DFT results

DFT-HSE06 gives a neutral copper interstitial (Cu_{i}) in CuZnP2O7 [C2, no. 5] (33-atom cell) a computed largest energy gap near the Fermi level of 1.941 eV, a computed occupied-unoccupied gap of 0.063 eV, a net spin magnetisation per cell of 2 Bohr magnetons and a maximum local spin moment of 0.701 Bohr magnetons.

DSH gives calcium fluoride [Pnma, no. 62] a computed largest energy gap near the Fermi level of 13.16 eV and a computed occupied-unoccupied gap of 13.16 eV. Measurements on CaF2 (Fm-3m) find a band gap of 12.2 eV.

DFT-HSE06 predicts that ordered Sn0.5Ge0.5Se [P3m1, no. 156] has a computed largest energy gap near the Fermi level of 0.385 eV and a computed occupied-unoccupied gap of 0.385 eV.

HSEsol gives a neutral tellurium monovacancy (v_{Te}) in ZnTe2V2O10 [P-1, no. 2] (30-atom cell) a computed largest energy gap near the Fermi level of 2.777 eV and a computed occupied-unoccupied gap of 2.777 eV.

DFT-HSE06 gives S substituting for Se in Cd2SeTe [Pmc21] (1 in 8) a computed largest energy gap near the Fermi level of 1.406 eV and a computed occupied-unoccupied gap of 1.406 eV.

DD-r²SCANH predicts that Mg2Cd4SeTe5 [Pmm2, no. 25] has a computed largest energy gap near the Fermi level of 2.320 eV and a computed occupied-unoccupied gap of 2.320 eV.

r²SCAN+D3(BJ) predicts that a bromine dopant on a tellurium site (Br_{Te}) (site 4 of 4) in Ga8Te4SeS3 [Pm, no. 6] (1 in 8) (remark: doubtful) has a computed largest energy gap near the Fermi level of 0.781 eV.

HSEsol predicts that magnesium orthosilicate [Cmc21, no. 36] has a computed largest energy gap near the Fermi level of 6.939 eV and a computed occupied-unoccupied gap of 6.939 eV. In the lab, Mg2SiO4 (forsterite, Pnma) shows a band gap of 8.7 eV (300 K, normal-incidence specular reflectance).

N12-SX predicts that Bi at the Al position in Al6 Ge5 [R-3c] (doped with 4.17% bismuth) (remark: doubtful) has a computed largest energy gap near the Fermi level of 0.354 eV and a computed occupied-unoccupied gap of 0.354 eV.

DFT-PBEsol gives Ca3Zr3Te3S2O16 [P1] (close pair) (remark: doubtful) a computed largest energy gap near the Fermi level of 1.172 eV.

optB88-vdW gives Li2NbO3 [C2/m] a computed largest energy gap near the Fermi level of 2.148 eV and a computed occupied-unoccupied gap of 0.531 eV.

DFT-HSE06 gives the neutral lithium interstitial (Li_{i}) in MgCd7Se6Te2 [C2, no. 5] (32-atom cell) (remark: doubtful: the k-mesh, or the interpolation on it, may be too coarse) a computed largest energy gap near the Fermi level of 1.429 eV.

DFT-HSE06 predicts that a neutral iron interstitial (Fe_{i}) in KFeCr2O8 (potassium iron chromium oxide) [C2/m, no. 12] (36-atom cell) (remark: not the ground state; doubtful) has a computed largest energy gap near the Fermi level of 1.046 eV.

DFT-r2SCAN gives CsRbH2 [P4/mmm] a computed largest energy gap near the Fermi level of 2.998 eV and a computed occupied-unoccupied gap of 2.998 eV.

DFT-PBEsol predicts that a calcium dopant on a titanium site (Ca_{Ti}) in rutile titanium dioxide (1 in 16) (remark: doubtful: the moment doesn't fit the electron count, so bands are partly filled on this k-mesh) has a computed largest energy gap near the Fermi level of 1.800 eV and a computed occupied-unoccupied gap of 0.000 eV. When undoped TiO2 (rutile, P42/mnm) is measured, the band gap is 3.0 eV (direct).

DSH gives a magnesium dopant on a silicon site (Mg_{Si}) in zircon-type hafnium silicate (1 in 6) a computed largest energy gap near the Fermi level of 5.582 eV, a net spin magnetisation per cell of 2 Bohr magnetons and a maximum local spin moment of 0.407 Bohr magnetons. Experimentally, undoped HfSiO4 (amorphous) has a band gap of 6.0 eV.